Relaxed structures from a DFT study of Tc on In's site in In2O3 (Ia-3)

They can include metastable forms and reference structures, such as a clean host or a free molecule. Learned potentials proposed many of the starting structures, and made any amorphous part.

A periodic cell (In63O96Tc, charge +1, net moment 3 μB), relaxed in HSE06:
160
Lattice="0 -10.157 -10.157 0 -10.157 10.157 -10.157 0 10.157" pbc="T T T"
In -2.184 -10.168 -7.617
O -0.971 -11.578 -6.463
O -1.412 -8.811 -6.091
In -2.545 -12.356 -5.081
In 0 -5.078 -5.079
O -1.419 -13.89 -4.111
O -3.652 -8.815 -4.118
O -4.111 -11.577 -3.734
O -1.347 -11.128 -3.679
O -0.969 -6.503 -3.74
In 0 -12.701 -2.884
In -2.199 -15.238 -2.545
In -2.884 -10.157 -2.544
In -2.195 -5.085 -2.546
In -0.011 -17.774 -2.185
In -5.08 -12.702 -2.199
O -3.733 -14.268 -1.419
O -6.463 -11.128 -1.421
O -1.345 -9.189 -1.423
O -0.971 -13.835 -1.347
O -4.109 -8.74 -1.348
O -0.959 -3.657 -1.349
O -1.421 -16.62 -0.971
O -3.679 -11.504 -0.971
O -1.417 -6.419 -0.97
In -0.004 -15.239 0.004
In -2.544 -13.041 0
In -7.617 -12.342 -0.011
In -5.082 -10.153 -0.004
In 0 -10.157 0
In -2.538 -7.962 -0.002
In -5.078 -5.079 0
In -2.531 -2.883 -0.021
Tc 0 0 0
O -1.327 -1.28 0.866
O -3.652 -16.584 0.975
O -1.423 -11.502 0.968
O -6.5 -8.808 0.959
O -3.654 -6.417 0.969
O -0.866 -18.987 1.28
O -4.118 -13.809 1.342
O -6.091 -11.569 1.346
O -8.877 -11.023 1.327
O -0.968 -8.734 1.345
O -4.098 -3.647 1.338
O -1.348 -14.267 1.417
O -3.738 -9.187 1.417
O -6.426 -6.048 1.425
O -1.346 -4.066 1.412
In -0.002 -12.695 2.195
In -5.072 -7.612 2.195
In -2.884 -15.231 2.542
In -2.195 -10.155 2.538
In -7.274 -10.136 2.531
In -2.883 -5.069 2.536
In -5.088 -12.693 2.883
In -10.136 -7.626 2.883
In 0 -7.613 2.884
In -5.083 -2.542 2.884
O -1.337 -16.216 3.646
O -4.106 -16.654 3.734
O -6.423 -14.263 3.66
O -9.182 -13.809 3.73
O -0.97 -11.574 3.738
O -3.74 -11.126 3.654
O -8.808 -9.197 3.657
O -6.047 -8.731 3.731
O -4.104 -6.496 3.733
O -1.342 -6.039 3.652
O -6.424 -4.104 3.661
O -3.73 -0.974 3.652
O -3.661 -13.89 4.104
O -6.51 -11.494 4.098
O -1.416 -8.808 4.109
O -8.732 -6.426 4.109
O -3.66 -3.734 4.106
In -2.536 -17.431 5.069
In -5.077 -15.234 5.08
In -7.615 -13.041 5.083
In -2.546 -12.352 5.072
In -10.153 -10.161 5.075
In -5.078 -10.157 5.078
In -0.004 -10.153 5.082
In -7.611 -7.962 5.085
In -2.542 -7.273 5.074
In -5.08 -5.08 5.077
In 0 -5.079 5.078
In -7.621 -2.883 5.088
In -5.078 0 5.078
O -1.425 -13.888 6.048
O -8.74 -11.506 6.048
O -6.497 -16.58 6.051
O -3.647 -8.82 6.059
O -6.496 -6.424 6.053
O -6.053 -13.818 6.424
O -4.109 -11.583 6.426
O -9.186 -8.74 6.419
O -0.974 -6.505 6.427
O -6.051 -3.66 6.423
O -6.427 -19.34 6.505
O -3.733 -16.21 6.496
O -8.815 -14.275 6.505
O -1.349 -11.116 6.5
O -6.417 -9.188 6.503
O -3.734 -6.051 6.497
O -8.82 -4.098 6.51
In -5.074 -17.772 7.273
In -0.021 -12.688 7.274
In -5.069 -7.621 7.274
In -7.274 -15.245 7.621
In -7.962 -10.159 7.619
In -2.883 -10.178 7.626
In -7.272 -5.083 7.615
In -5.085 -12.703 7.962
In -10.155 -7.619 7.962
O -8.811 -16.248 8.745
O -3.731 -14.266 8.732
O -6.419 -11.127 8.74
O -8.808 -6.047 8.74
O -6.059 -16.667 8.819
O -9.189 -11.58 8.812
O -1.28 -9.291 8.83
O -4.066 -8.745 8.811
O -6.039 -6.505 8.815
O -9.291 -1.327 8.877
O -6.503 -13.897 9.188
O -3.657 -11.506 9.198
O -8.734 -8.812 9.189
O -6.505 -3.73 9.182
O -8.83 -19.034 9.291
In -7.626 -17.431 10.178
In -7.619 -12.352 10.159
In -5.075 -10.161 10.161
In -2.54 -7.972 10.168
In -7.613 -7.273 10.157
In -10.153 -5.075 10.153
In -5.078 -5.079 10.157
O -8.74 -13.895 11.127
O -6.478 -8.81 11.128
O -8.736 -3.694 11.128
O -9.198 -16.657 11.506
O -6.048 -11.574 11.505
O -9.186 -6.479 11.504
O -8.812 -11.125 11.58
O -3.694 -9.186 11.578
O -6.423 -6.046 11.576
In -10.146 -2.54 12.342
In -5.076 -7.612 12.356
In -7.962 -15.229 12.703
In -7.273 -10.157 12.701
In -7.957 -5.076 12.702
O -8.81 -9.186 13.836
O -9.188 -13.811 13.897
O -6.045 -8.737 13.891
O -6.505 -11.499 14.275
O -8.737 -6.424 14.268
In -7.612 -7.958 15.237
O -8.745 -11.503 16.248
O -9.186 -8.736 16.62
In -7.972 -10.146 17.774

A periodic cell (In63O96Tc, charge +3, net moment 1 μB), relaxed in HSE06:
160
Lattice="0 -10.157 -10.157 0 -10.157 10.157 -10.157 0 10.157" pbc="T T T"
In -2.203 -10.152 -7.6
In 0 -7.621 -7.267
O -0.976 -11.573 -6.418
O -1.438 -8.814 -6.043
In -2.532 -12.364 -5.08
In -0.002 -10.16 -5.066
O -1.418 -13.893 -4.099
O -3.745 -8.802 -4.102
O -4.134 -11.568 -3.737
O -1.365 -11.131 -3.654
O -0.961 -6.481 -3.742
In -2.193 -15.234 -2.546
In -2.898 -10.157 -2.539
In -2.193 -5.08 -2.532
In -0.052 -17.758 -2.261
In -5.022 -12.762 -2.227
O -6.569 -11.035 -1.557
O -3.719 -14.278 -1.412
O -1.365 -9.182 -1.424
O -0.961 -13.833 -1.337
O -4.134 -8.746 -1.341
O -0.973 -3.648 -1.306
O -1.417 -16.591 -0.988
O -3.745 -11.511 -0.976
O -1.418 -6.421 -0.98
In -0.009 -15.257 0.008
In -5.077 -15.235 0.012
In -2.541 -13.045 0.007
In -7.651 -12.376 0.03
In -0.002 -10.153 -0.012
In -5.056 -10.133 0.036
In -2.532 -7.95 0.002
In -0.009 -5.096 0.014
In -2.564 -2.895 0.011
In -0.087 -0.087 0.016
O -6.543 -8.812 0.93
O -3.654 -16.574 0.98
O -1.438 -11.5 0.965
O -3.659 -6.42 0.967
O -1.455 -1.369 0.995
O -0.945 -18.91 1.321
O -4.118 -13.804 1.338
O -6.075 -11.557 1.283
O -0.976 -8.741 1.339
O -4.108 -3.656 1.345
O -1.34 -14.266 1.427
O -8.838 -11.117 1.385
O -3.746 -9.171 1.426
O -6.403 -6.034 1.435
O -1.347 -4.116 1.425
In 0 -12.693 2.189
In -5.075 -7.607 2.203
In -0.025 -2.563 2.22
In -2.885 -15.235 2.539
In -2.203 -10.161 2.521
In -7.296 -10.149 2.54
In -2.884 -5.078 2.539
In -5.084 -12.694 2.871
In -0.025 -7.594 2.859
In -5.075 -2.55 2.876
O -3.73 -11.134 3.642
O -6.403 -4.123 3.643
O -4.118 -16.667 3.74
O -1.341 -16.205 3.652
O -6.422 -14.268 3.659
O -9.179 -13.814 3.74
O -8.824 -9.181 3.658
O -6.057 -8.739 3.714
O -4.108 -6.501 3.733
O -1.347 -6.041 3.653
O -3.746 -0.986 3.653
O -0.945 -11.561 3.758
O -3.654 -13.897 4.099
O -6.496 -11.503 4.077
O -1.455 -8.788 4.084
O -8.74 -6.398 4.109
O -3.659 -3.737 4.112
In -5.056 -0.024 5.043
In -2.541 -17.426 5.072
In -5.077 -15.236 5.067
In -0.009 -15.214 5.07
In -7.613 -13.041 5.082
In -2.537 -12.365 5.061
In -5.07 -10.155 5.068
In -0.087 -10.07 5.062
In -7.619 -7.959 5.081
In -2.564 -7.262 5.068
In -5.066 -5.104 5.073
In -0.009 -5.061 5.065
In -7.55 -2.945 5.053
O -6.483 -16.658 6.072
O -1.417 -13.88 6.067
O -8.737 -11.513 6.052
O -3.638 -8.825 6.056
O -6.513 -6.416 6.056
O -6.047 -13.838 6.418
O -4.066 -11.582 6.415
O -9.182 -8.742 6.421
O -0.973 -6.509 6.384
O -6.03 -3.686 6.417
O -3.719 -16.193 6.491
O -8.815 -14.295 6.518
O -1.254 -11.126 6.505
O -6.408 -9.187 6.492
O -3.734 -6.057 6.506
O -8.801 -3.952 6.5
O -6.569 -19.436 6.636
In -5.022 -17.709 7.306
In -10.152 -12.697 7.283
In -0.052 -12.713 7.34
In -5.076 -7.621 7.285
In -7.276 -15.245 7.616
In -7.952 -10.157 7.618
In -2.872 -10.157 7.618
In -7.276 -5.069 7.619
In -5.076 -12.693 7.951
In -10.152 -7.616 7.952
O -8.801 -16.361 8.736
O -3.734 -14.257 8.729
O -6.408 -11.127 8.743
O -1.254 -9.188 8.731
O -8.815 -6.019 8.718
O -6.03 -16.627 8.818
O -9.182 -11.572 8.815
O -4.066 -8.732 8.821
O -6.047 -6.475 8.817
O -9.157 -1.34 8.759
O -8.415 -19.196 8.892
O -6.513 -13.898 9.18
O -3.638 -11.489 9.179
O -8.737 -8.801 9.183
O -6.483 -3.656 9.164
In -7.55 -17.369 10.182
In -5.066 -15.209 10.162
In -7.62 -12.355 10.155
In -5.07 -10.158 10.167
In -2.537 -7.949 10.174
In -7.613 -7.273 10.153
O -8.74 -13.916 11.126
O -8.751 -3.736 11.133
O -6.496 -8.811 11.158
O -9.169 -16.694 11.48
O -6.057 -11.575 11.522
O -9.179 -6.5 11.496
O -8.824 -11.133 11.577
O -3.729 -9.18 11.593
O -6.422 -6.046 11.577
In -5.084 -7.62 12.365
In -7.965 -15.235 12.696
In -7.296 -10.165 12.696
In -7.957 -5.078 12.696
O -9.169 -13.777 13.913
O -8.838 -9.197 13.851
O -6.075 -8.757 13.953
O -6.544 -11.502 14.306
O -8.751 -6.421 14.259
In -7.651 -7.938 15.205
O -8.415 -11.274 16.5
O -9.157 -8.817 16.633
Tc -7.868 -10.157 17.775

A periodic cell (In63O96Tc, charge +2, net moment 2 μB), relaxed in HSE06:
160
Lattice="0 -10.157 -10.157 0 -10.157 10.157 -10.157 0 10.157" pbc="T T T"
In -2.197 -10.157 -7.611
O -0.973 -11.575 -6.424
O -1.434 -8.814 -6.046
In -2.533 -12.361 -5.082
In -0.002 -10.159 -5.072
O -1.416 -13.896 -4.103
O -3.73 -8.808 -4.105
O -4.123 -11.573 -3.736
O -1.359 -11.13 -3.657
O -0.962 -6.488 -3.741
In -2.189 -15.238 -2.543
In -2.895 -10.157 -2.54
In -2.189 -5.077 -2.537
In -0.024 -17.772 -2.231
In -5.051 -12.731 -2.217
O -6.551 -11.039 -1.542
O -3.723 -14.27 -1.418
O -1.359 -9.184 -1.423
O -0.962 -13.826 -1.339
O -4.123 -8.741 -1.344
O -0.96 -3.641 -1.323
O -1.413 -16.589 -0.981
O -3.73 -11.506 -0.975
O -1.416 -6.419 -0.977
In -0.002 -15.251 0.006
In -5.075 -15.233 0.006
In -2.542 -13.042 0.002
In -7.635 -12.356 0.012
In -0.001 -10.155 -0.007
In -5.074 -10.133 0.013
In -2.533 -7.954 0.002
In -0.002 -5.086 0.007
In -2.549 -2.886 0.005
In -0.035 -0.036 0.003
O -6.53 -8.81 0.942
O -3.655 -16.576 0.976
O -1.434 -11.5 0.966
O -3.656 -6.42 0.967
O -1.427 -1.353 0.973
O -0.948 -18.901 1.326
O -4.113 -13.807 1.339
O -6.061 -11.561 1.293
O -0.973 -8.739 1.344
O -4.105 -3.655 1.344
O -1.34 -14.266 1.424
O -8.823 -11.12 1.392
O -3.743 -9.176 1.421
O -6.41 -6.043 1.423
O -1.343 -4.11 1.422
In -5.075 -7.609 2.198
In -0.011 -2.551 2.205
In -2.883 -15.236 2.539
In -7.287 -10.151 2.538
In -2.197 -10.157 2.531
In -2.88 -5.079 2.539
In -5.08 -12.694 2.871
In -10.156 -7.618 2.887
In -0.011 -7.606 2.873
In -5.075 -2.549 2.879
O -3.729 -11.132 3.647
O -4.113 -16.664 3.738
O -1.34 -16.205 3.653
O -6.42 -14.268 3.658
O -9.18 -13.817 3.734
O -8.82 -9.183 3.658
O -6.054 -8.739 3.718
O -4.105 -6.503 3.733
O -1.343 -6.047 3.656
O -6.41 -4.114 3.655
O -3.743 -0.981 3.656
O -0.948 -11.57 3.751
O -3.655 -13.895 4.101
O -6.496 -11.504 4.082
O -1.427 -8.805 4.104
O -8.736 -6.405 4.104
O -3.656 -3.738 4.11
In -2.542 -17.429 5.076
In -5.075 -15.238 5.072
In -0.002 -15.22 5.071
In -7.613 -13.043 5.079
In -2.539 -12.36 5.069
In -5.073 -10.156 5.07
In -0.035 -10.121 5.074
In -7.618 -7.96 5.078
In -2.549 -7.271 5.072
In -5.068 -5.096 5.074
In -0.002 -5.071 5.07
In -7.575 -2.908 5.079
In -5.073 -0.024 5.064
O -8.737 -11.51 6.049
O -6.485 -16.64 6.064
O -1.412 -13.883 6.058
O -3.647 -8.821 6.052
O -6.506 -6.419 6.052
O -6.046 -13.835 6.42
O -4.086 -11.581 6.416
O -9.184 -8.741 6.421
O -0.96 -6.516 6.4
O -6.036 -3.675 6.42
O -3.723 -16.201 6.495
O -8.811 -14.285 6.51
O -1.294 -11.131 6.501
O -6.414 -9.188 6.493
O -3.729 -6.056 6.502
O -8.803 -4.009 6.496
O -6.551 -19.432 6.62
In -5.05 -17.74 7.294
In -10.153 -12.698 7.278
In -0.024 -12.699 7.308
In -5.076 -7.62 7.279
In -7.273 -15.243 7.617
In -7.956 -10.157 7.617
In -2.877 -10.157 7.617
In -7.273 -5.072 7.617
In -5.076 -12.695 7.956
In -10.153 -7.616 7.956
O -8.803 -16.305 8.738
O -3.729 -14.259 8.732
O -6.414 -11.127 8.742
O -1.294 -9.184 8.733
O -8.811 -6.029 8.724
O -9.145 -1.338 8.748
O -6.036 -16.639 8.815
O -9.184 -11.574 8.813
O -4.086 -8.733 8.818
O -6.046 -6.48 8.815
O -8.565 -19.152 8.976
O -6.506 -13.896 9.182
O -3.647 -11.493 9.182
O -8.737 -8.804 9.186
O -6.485 -3.674 9.17
In -7.574 -17.407 10.155
In -5.068 -15.218 10.161
In -7.618 -12.354 10.156
In -5.073 -10.158 10.164
In -2.539 -7.955 10.166
In -7.613 -7.271 10.156
O -8.736 -13.91 11.13
O -8.741 -3.729 11.123
O -6.496 -8.81 11.153
O -9.168 -16.692 11.479
O -6.054 -11.576 11.516
O -9.18 -6.497 11.5
O -8.82 -11.131 11.577
O -3.729 -9.183 11.587
O -6.42 -6.046 11.576
In -10.156 -12.696 12.347
In -5.08 -7.62 12.363
In -7.956 -15.236 12.695
In -7.287 -10.163 12.696
In -7.958 -5.079 12.696
O -8.823 -9.194 13.842
O -9.168 -13.779 13.913
O -6.061 -8.754 13.942
O -6.531 -11.504 14.292
O -8.741 -6.428 14.268
In -7.635 -7.958 15.222
O -8.565 -11.32 16.415
O -9.144 -8.82 16.643
Tc -7.928 -10.157 17.774

A periodic cell (In63O96Tc, charge +1, net moment 3 μB), relaxed in HSE06:
160
Lattice="0 -10.157 -10.157 0 -10.157 10.157 -10.157 0 10.157" pbc="T T T"
In -2.197 -10.157 -7.612
O -0.968 -11.576 -6.425
O -1.431 -8.813 -6.042
In -2.54 -12.355 -5.079
In -0.003 -10.157 -5.075
O -1.418 -13.897 -4.106
O -3.722 -8.812 -4.106
O -4.127 -11.575 -3.733
O -1.36 -11.128 -3.657
O -0.971 -6.499 -3.738
In 0 -12.696 -2.882
In -2.191 -15.236 -2.539
In -2.902 -10.157 -2.54
In -2.191 -5.078 -2.541
In 0.001 -17.77 -2.191
In -5.092 -12.703 -2.206
In 0 -7.618 -2.198
O -6.548 -11.079 -1.491
O -3.735 -14.263 -1.424
O -1.36 -9.186 -1.423
O -0.971 -13.816 -1.342
O -4.127 -8.739 -1.347
O -0.945 -3.636 -1.339
O -1.417 -16.58 -0.971
O -3.722 -11.502 -0.973
O -1.418 -6.418 -0.974
In -0.002 -20.295 0.012
In -5.079 -15.232 -0.001
In 0 -15.238 0.005
In -2.551 -13.038 -0.004
In -7.624 -12.342 0.001
In -0.003 -10.157 -0.005
In -5.101 -10.138 -0.006
In -2.54 -7.96 0
In -5.067 -5.067 0.003
In -2.533 -2.878 -0.001
O -3.66 -16.576 0.974
O -1.431 -11.502 0.962
O -6.5 -8.807 0.977
O -3.652 -6.42 0.97
O -1.411 -1.337 0.965
O -0.96 -18.885 1.341
O -4.113 -13.812 1.341
O -6.055 -11.571 1.315
O -0.968 -8.738 1.345
O -4.097 -3.653 1.342
O -1.345 -14.265 1.42
O -8.813 -11.118 1.391
O -3.736 -9.185 1.413
O -6.411 -6.044 1.422
O -1.34 -4.106 1.418
In -5.07 -7.615 2.199
In -0.004 -2.541 2.195
In -2.885 -15.236 2.539
In -7.274 -10.152 2.54
In -2.197 -10.158 2.532
In -2.876 -5.079 2.539
In -5.081 -12.696 2.875
In -10.155 -7.613 2.89
In -0.004 -7.617 2.882
In -5.07 -2.542 2.878
O -4.113 -16.66 3.736
O -1.345 -16.207 3.657
O -6.424 -14.268 3.659
O -9.183 -13.821 3.728
O -0.96 -11.586 3.736
O -3.731 -11.131 3.652
O -8.817 -9.188 3.656
O -6.046 -8.738 3.735
O -4.097 -6.505 3.735
O -1.34 -6.051 3.66
O -6.411 -4.113 3.656
O -3.736 -0.973 3.664
O -3.66 -13.895 4.103
O -6.497 -11.504 4.094
O -1.411 -8.821 4.112
O -8.734 -6.417 4.108
O -3.652 -3.738 4.108
In -2.551 -17.433 5.081
In -5.079 -15.239 5.078
In 0 -15.233 5.072
In -7.616 -13.042 5.078
In -2.542 -12.361 5.071
In -5.072 -10.159 5.077
In -0.002 -10.177 5.066
In -7.615 -7.964 5.079
In -2.533 -7.28 5.078
In -5.067 -5.09 5.074
In -7.589 -2.893 5.079
In -5.101 -0.02 5.084
O -1.417 -13.892 6.049
O -8.74 -11.505 6.047
O -6.495 -6.426 6.05
O -6.5 -16.61 6.057
O -3.645 -8.822 6.053
O -6.046 -13.823 6.421
O -4.091 -11.58 6.42
O -9.184 -8.739 6.422
O -0.945 -6.522 6.416
O -6.04 -3.676 6.42
O -3.735 -16.209 6.501
O -8.81 -14.271 6.502
O -1.312 -11.139 6.492
O -6.416 -9.19 6.498
O -3.721 -6.058 6.499
O -8.811 -4.076 6.497
O -6.548 -19.392 6.569
In -5.092 -17.768 7.284
In 0.001 -12.702 7.268
In -5.072 -7.621 7.275
In -7.272 -15.232 7.621
In -7.959 -10.157 7.617
In -2.866 -10.157 7.617
In -7.272 -5.082 7.614
In -5.072 -12.693 7.959
O -8.811 -16.239 8.737
O -3.721 -14.257 8.735
O -6.416 -11.125 8.736
O -1.312 -9.175 8.742
O -8.81 -6.044 8.732
O -9.175 -1.296 8.724
O -6.04 -16.639 8.814
O -9.184 -11.575 8.812
O -4.091 -8.735 8.814
O -6.046 -6.492 8.813
O -8.588 -19.034 9.107
O -6.495 -13.888 9.185
O -3.645 -11.493 9.181
O -8.74 -8.809 9.187
O -6.5 -3.705 9.177
In -7.589 -17.421 10.155
In -7.615 -12.35 10.155
In -5.072 -10.156 10.157
In -2.542 -7.954 10.163
In -7.616 -7.273 10.157
In -10.156 -5.08 10.157
O -8.734 -13.897 11.126
O -6.497 -8.811 11.14
O -8.739 -3.72 11.115
O -9.175 -16.671 11.49
O -6.046 -11.576 11.499
O -9.183 -6.494 11.506
O -8.817 -11.127 11.579
O -3.731 -9.183 11.583
O -6.424 -6.046 11.575
In -10.155 -12.702 12.344
In -5.081 -7.619 12.359
In -7.954 -15.236 12.696
In -7.274 -10.163 12.694
In -7.961 -5.079 12.696
O -8.813 -9.196 13.843
O -9.174 -13.8 13.901
O -6.055 -8.744 13.919
O -6.5 -11.507 14.257
O -8.739 -6.437 14.277
In -7.624 -7.972 15.234
In -10.156 -5.077 15.234
O -8.588 -11.438 16.284
O -9.175 -8.861 16.667
Tc -8.008 -10.157 17.774

A periodic cell (In63O96Tc, charge +2, net moment 2 μB), relaxed in HSE06:
160
Lattice="0 -10.157 -10.157 0 -10.157 10.157 -10.157 0 10.157" pbc="T T T"
In -2.188 -10.184 -7.606
O -0.972 -11.58 -6.465
O -1.403 -8.811 -6.118
In -2.55 -12.362 -5.072
In 0.001 -5.079 -5.079
O -1.418 -13.892 -4.11
O -3.646 -8.817 -4.125
O -4.114 -11.576 -3.731
O -1.349 -11.131 -3.682
O -0.968 -6.506 -3.746
In -2.198 -15.242 -2.55
In -2.199 -5.09 -2.552
In -2.884 -10.156 -2.545
In -5.072 -12.713 -2.207
O -3.726 -14.277 -1.418
O -6.501 -11.138 -1.415
O -1.347 -9.19 -1.423
O -4.114 -8.745 -1.353
O -0.956 -3.651 -1.356
O -0.971 -13.865 -1.347
O -1.406 -16.685 -0.962
O -3.699 -11.51 -0.97
O -1.417 -6.418 -0.977
In 0.001 -15.241 0.016
In -2.546 -13.042 0.001
In -7.588 -12.361 -0.022
In 0.001 -10.157 -0.001
In -5.085 -10.148 -0.006
In -2.537 -7.962 -0.005
In -5.078 -5.079 -0.001
In 0 -5.074 -0.017
In -2.539 -2.892 -0.03
Tc 0.001 0 -0.001
O -1.325 -1.282 0.857
O -3.657 -16.574 0.981
O -1.423 -11.504 0.965
O -6.497 -8.806 0.96
O -3.652 -6.418 0.967
O -0.793 -19.038 1.253
O -4.127 -13.799 1.34
O -6.134 -11.563 1.347
O -8.954 -10.904 1.307
O -0.965 -8.73 1.344
O -4.096 -3.647 1.337
O -1.352 -14.269 1.415
O -3.74 -9.19 1.413
O -6.425 -6.046 1.429
O -1.349 -4.074 1.402
In 0 -12.694 2.196
In -5.064 -7.607 2.195
In -0.023 -2.557 2.192
In -2.885 -15.222 2.549
In -2.195 -10.153 2.534
In -7.257 -10.111 2.543
In -2.885 -5.073 2.537
In -5.095 -12.692 2.882
In -10.118 -7.618 2.9
In -0.001 -7.607 2.88
In -5.086 -2.546 2.886
O -1.335 -16.218 3.643
O -3.745 -11.126 3.646
O -4.105 -16.651 3.733
O -6.427 -14.258 3.659
O -9.185 -13.809 3.72
O -0.971 -11.573 3.738
O -8.803 -9.203 3.659
O -6.041 -8.722 3.737
O -4.1 -6.497 3.735
O -1.341 -6.037 3.655
O -6.422 -4.103 3.665
O -3.733 -0.978 3.652
O -3.667 -13.89 4.101
O -6.514 -11.488 4.094
O -1.415 -8.807 4.107
O -8.724 -6.425 4.115
O -3.658 -3.735 4.106
In -2.535 -17.433 5.064
In -5.079 -15.233 5.081
In -7.616 -13.039 5.083
In -2.55 -12.354 5.06
In -10.15 -10.163 5.08
In -5.078 -10.157 5.078
In -0.006 -10.151 5.075
In -7.606 -7.961 5.095
In -2.54 -7.276 5.072
In -5.077 -5.082 5.075
In 0 -5.079 5.078
In -7.621 -2.882 5.092
In -5.078 0 5.078
O -6.497 -16.58 6.05
O -1.432 -13.889 6.04
O -8.741 -11.507 6.048
O -3.642 -8.826 6.062
O -6.489 -6.425 6.055
O -6.056 -13.818 6.421
O -4.115 -11.593 6.419
O -9.185 -8.742 6.418
O -0.971 -6.505 6.436
O -6.051 -3.664 6.423
O -6.423 -19.337 6.503
O -3.734 -16.212 6.491
O -8.815 -14.278 6.501
O -1.353 -11.111 6.497
O -6.41 -9.189 6.509
O -3.729 -6.057 6.496
O -8.821 -4.096 6.513
In -5.07 -17.768 7.27
In -10.155 -12.707 7.276
In -0.038 -12.697 7.256
In -5.061 -7.623 7.273
In -7.271 -15.242 7.619
In -7.961 -10.161 7.622
In -2.899 -10.204 7.612
In -7.271 -5.093 7.607
In -10.133 -17.757 7.963
In -5.092 -12.708 7.96
In -10.156 -7.621 7.96
O -3.731 -14.268 8.727
O -6.416 -11.125 8.743
O -8.804 -6.045 8.741
O -6.06 -16.667 8.819
O -8.807 -16.241 8.754
O -9.191 -11.585 8.812
O -1.202 -9.41 8.849
O -4.022 -8.751 8.808
O -6.029 -6.515 8.816
O -9.363 -1.276 8.902
O -6.504 -13.897 9.189
O -3.659 -11.508 9.196
O -8.733 -8.81 9.191
O -6.499 -3.741 9.174
O -8.831 -19.032 9.299
In -7.617 -17.422 10.186
In -7.619 -12.353 10.161
In -5.071 -10.167 10.161
In -2.567 -7.954 10.178
In -7.61 -7.272 10.154
In -5.078 -5.079 10.156
O -8.739 -13.897 11.133
O -6.457 -8.805 11.126
O -8.75 -3.629 11.118
O -9.2 -16.663 11.512
O -6.042 -11.569 11.508
O -9.185 -6.45 11.502
O -8.809 -11.125 11.579
O -3.655 -9.177 11.571
O -6.43 -6.038 11.574
In -5.083 -7.601 12.363
In -7.957 -15.224 12.708
In -7.272 -10.159 12.701
In -7.958 -5.072 12.706
O -8.807 -9.184 13.838
O -9.188 -13.808 13.902
O -6.042 -8.739 13.887
O -6.51 -11.498 14.28
O -8.738 -6.423 14.265
In -7.605 -7.953 15.228
O -8.752 -11.504 16.274
O -9.184 -8.734 16.621
In -7.967 -10.131 17.761
